Computed values

## dried amorphous SiO2, with strained, exposed Si and 1.4 free OH per nm², butanethiol adsorbed, 1.45 nm² cell
transition-state theory on rev-vdW-DF2//r2SCAN+rVV10 results
remark: not checked against measurements; one patch of a glass that a learned potential made; the slab has a lower form
Arrhenius activation energy for molecular desorption (250 °C): 1.00 eV
decadic logarithm of the molecular desorption rate constant in s⁻¹ at 150 °C: 6.2
decadic logarithm of the molecular desorption rate constant in s⁻¹ at 250 °C: 8.5
decadic logarithm of the molecular desorption rate constant in s⁻¹ at 350 °C: 10.1
decadic logarithm of the molecular desorption rate constant in s⁻¹ at 450 °C: 11.2

## a-Si3N4 with 4.3 NH2/nm² and 4.3 NH/nm², tris(cyclopentadienyl)lanthanum adsorbed, 1.16 nm² supercell
transition-state theory on optB88-vdW//r2SCAN+rVV10 results
remark: not checked against measurements; one patch of a glass that a learned potential made; the slab has a lower form
Arrhenius activation energy for molecular desorption (250 °C): 1.62 eV
decadic logarithm of the molecular desorption rate constant in s⁻¹ at 150 °C: -0.6
decadic logarithm of the molecular desorption rate constant in s⁻¹ at 250 °C: 3.2
decadic logarithm of the molecular desorption rate constant in s⁻¹ at 350 °C: 5.7
decadic logarithm of the molecular desorption rate constant in s⁻¹ at 450 °C: 7.4